r2SCAN run on bcc Mo(100) with one adsorbed S atom per cell, 159 Å² surface cell (remark: the bare face reconstructs in this cell) finished: mean Mo-S bond length between added atoms and substrate = 2.55 Å